First-principles data

At the HSE level, Sr2CoAl [R3m] shows a calculated band gap E_g of 0.00 eV.